First-principles data

At the HSE06 level, a Si dangling bond (backed by three O) with added SH near the interface of SiO2 on Si0.5Ge0.5(001) strained to Si (3.2 Å into the amorphous SiO2 from interface 2) (remark: one site in one model; the site was built around H, so may be tight; a lower structure may be missing; its depth differs with its charge; not checked against measurements) shows a passivation reaction energy (negative if exothermic) exchanging atoms with orthorhombic S8 and H2 molecules (Fermi level at mid-gap of Si0.5Ge0.5) of -2.65 eV and a ΔE_pass for H2S → 1/2 H2 passivation (exothermic < 0), E_F at midgap of Si0.5Ge0.5 of -2.22 eV. According to r²SCAN, a Si dangling bond (backed by three Si, a centre of the Pb family) with added SH near the interface of SiO2 on Si0.75Ge0.25(110) pseudomorphic to Si (0.8 Å into the Si0.75Ge0.25 from interface 2) (remark: one site in one model; the site was built around H, so may be tight; a lower structure may be missing; not checked against measurements) has a passivation reaction energy (negative if exothermic) exchanging atoms with orthorhombic S8 and H2 molecules (Fermi level at mid-gap of Si0.75Ge0.25) of -0.43 eV and a ΔE_pass for H2S → 1/2 H2 passivation (exothermic < 0), E_F at midgap of Si0.75Ge0.25 of -0.15 eV.